Simulation summary

- In4GeP2S [I-42m]: PET-MAD-S 1.6 (machine-learned potential) bulk modulus 57 GPa